Simulation summary

gas-phase ion-pair formation e⁻ + GeMe2(OMe)2 → GeMe(OMe)2⁺ + CH3⁻ + e⁻ / CCSD(T)//ωB97X-D3(BJ) (remark: not checked against measurements) / thermodynamic energy threshold E_thr at 0 K: 10.00 eV
gas-phase dissociative ionization e⁻ + AlCl2(NHtBu) → AlCl(NHtBu) + Cl⁺ + 2 e⁻ / CCSD(T)//ωB97X-D3(BJ) (remark: not checked against measurements) / thermodynamic energy threshold E_thr at 0 K: 17.98 eV
gas-phase dissociative ionization e⁻ + ZnMe2(OMe2) → ZnMe(OMe2)⁺ + CH3 + 2 e⁻ / CCSD(T)//ωB97X-D3(BJ) (remark: not checked against measurements) / thermodynamic energy threshold E_thr at 0 K: 8.37 eV
gas-phase dissociative electron attachment e⁻ + MnCp(CO)(CNMe) → Mn(CO)(CNMe)⁻ + Cp, CNMe: methyl isocyanide / PBE0-D3(BJ)//ωB97X-D3(BJ) (remark: not checked against measurements; a ground state's spin is unsure; an electronic state is unsure) / thermodynamic energy threshold E_thr at 0 K: 2.70 eV